Calculations on Hf3TiRh2 (P4/mmm) with r2SCAN meta-GGA (remark: metallic, and in good metals electrons carry most of the heat) yield a bulk over shear modulus of 2.72, a longitudinal sound speed of 4.36 km/s, a transverse sound speed of 2.16 km/s, a mean sound speed of 2.43 km/s, a Debye temperature of 276 K and a minimum lattice thermal conductivity of 0.70 W/(m K). Calculations on Sn$_{2}$AgPd (P$\bar{3}$m1, no. 164) with r2SCAN meta-GGA (remark: metallic, and in good metals electrons carry most of the heat) yield a bulk over shear modulus of 3.70, a longitudinal sound speed of 3.64 km/s, a transverse sound speed of 1.62 km/s, a mean sound speed of 1.83 km/s, a Debye temperature of 196 K and a minimum lattice thermal conductivity of 0.49 W/(m K). Calculations on IrMg$_{4}$Sr (Pmma, no. 51) with r2SCAN meta-GGA (remark: metallic, and in good metals electrons carry most of the heat) yield a bulk over shear modulus of 1.69, a longitudinal sound speed of 4.13 km/s, a transverse sound speed of 2.38 km/s, a mean sound speed of 2.64 km/s, a Debye temperature of 271 K and a minimum lattice thermal conductivity of 0.59 W/(m K). With r2SCAN meta-GGA, we obtain for Co$_{4}$UB (P6/mmm, no. 191) (remark: metallic, and in good metals electrons carry most of the heat) a bulk over shear modulus of 2.21, a longitudinal sound speed of 5.08 km/s, a transverse sound speed of 2.70 km/s, a mean sound speed of 3.02 km/s, a Debye temperature of 393 K and a minimum lattice thermal conductivity of 1.1 W/(m K). With r2SCAN meta-GGA, we obtain for Cu$_{4}$MnMg (F$\bar{4}$3m, no. 216) (remark: metallic, and in good metals electrons carry most of the heat) a bulk over shear modulus of 2.32, a longitudinal sound speed of 5.16 km/s, a transverse sound speed of 2.70 km/s, a mean sound speed of 3.02 km/s, a Debye temperature of 377 K and a minimum lattice thermal conductivity of 1.0 W/(m K). Calculations on InZn$_{2}$SbO$_{6}$ (R3, no. 146) with r2SCAN meta-GGA yield a bulk over shear modulus of 2.50, a longitudinal sound speed of 6.45 km/s, a transverse sound speed of 3.30 km/s, a mean sound speed of 3.69 km/s, a Debye temperature of 489 K and a minimum lattice thermal conductivity of 1.4 W/(m K). Calculations on SmAlGe (I41md) with r2SCAN meta-GGA (remark: metallic, and in good metals electrons carry most of the heat) yield a bulk over shear modulus of 1.46, a longitudinal sound speed of 5.05 km/s, a transverse sound speed of 3.02 km/s, a mean sound speed of 3.34 km/s, a Debye temperature of 357 K and a minimum lattice thermal conductivity of 0.80 W/(m K). Calculations on SnMgSb (Cm, no. 8) with r²SCAN+rVV10 (remark: metallic, and in good metals electrons carry most of the heat) yield a bulk over shear modulus of 2.21, a longitudinal sound speed of 3.58 km/s, a transverse sound speed of 1.90 km/s, a mean sound speed of 2.13 km/s, a Debye temperature of 200 K and a minimum lattice thermal conductivity of 0.41 W/(m K). With r2SCAN meta-GGA, we obtain for Co$_{8}$Zr$_{3}$Sc (R3m, no. 160) (remark: metallic, and in good metals electrons carry most of the heat) a bulk over shear modulus of 2.13, a longitudinal sound speed of 5.72 km/s, a transverse sound speed of 3.08 km/s, a mean sound speed of 3.44 km/s, a Debye temperature of 426 K and a minimum lattice thermal conductivity of 1.1 W/(m K). Calculations on RuMg$_{23}$La$_{6}$ (Fm$\bar{3}$m, no. 225) with r2SCAN meta-GGA (remark: metallic, and in good metals electrons carry most of the heat) yield a bulk over shear modulus of 1.70, a longitudinal sound speed of 4.72 km/s, a transverse sound speed of 2.71 km/s, a mean sound speed of 3.01 km/s, a Debye temperature of 302 K and a minimum lattice thermal conductivity of 0.64 W/(m K). Calculations on CaO$_{2}$ (C2/c, no. 15) with r2SCAN meta-GGA yield a bulk over shear modulus of 1.85, a longitudinal sound speed of 7.38 km/s, a transverse sound speed of 4.14 km/s, a mean sound speed of 4.61 km/s, a Debye temperature of 594 K and a minimum lattice thermal conductivity of 1.6 W/(m K). With r2SCAN meta-GGA, we obtain for Al$_{2}$AgBa$_{2}$ (C2/c, no. 15) (remark: metallic, and in good metals electrons carry most of the heat) a bulk over shear modulus of 2.21, a longitudinal sound speed of 3.35 km/s, a transverse sound speed of 1.78 km/s, a mean sound speed of 1.99 km/s, a Debye temperature of 187 K and a minimum lattice thermal conductivity of 0.39 W/(m K). With r2SCAN meta-GGA, we obtain for BaPtSbO6 (P312) a bulk over shear modulus of 2.63, a longitudinal sound speed of 4.74 km/s, a transverse sound speed of 2.38 km/s, a mean sound speed of 2.67 km/s, a Debye temperature of 318 K and a minimum lattice thermal conductivity of 0.84 W/(m K). With r²SCAN+rVV10, we obtain for SrAu2Te2 (P-3m1) (remark: metallic, and in good metals electrons carry most of the heat) a bulk over shear modulus of 2.64, a longitudinal sound speed of 2.78 km/s, a transverse sound speed of 1.40 km/s, a mean sound speed of 1.57 km/s, a Debye temperature of 151 K and a minimum lattice thermal conductivity of 0.33 W/(m K). Calculations on La2Ni3InSi4 (P-4m2) with r2SCAN meta-GGA (remark: metallic, and in good metals electrons carry most of the heat) yield a bulk over shear modulus of 1.86, a longitudinal sound speed of 5.58 km/s, a transverse sound speed of 3.12 km/s, a mean sound speed of 3.48 km/s, a Debye temperature of 400 K and a minimum lattice thermal conductivity of 0.98 W/(m K). With r2SCAN meta-GGA, we obtain for TiRhCa$_{2}$O$_{6}$ (P2$_{1}$/c, no. 14) a bulk over shear modulus of 2.19, a longitudinal sound speed of 7.97 km/s, a transverse sound speed of 4.25 km/s, a mean sound speed of 4.74 km/s, a Debye temperature of 632 K and a minimum lattice thermal conductivity of 1.8 W/(m K).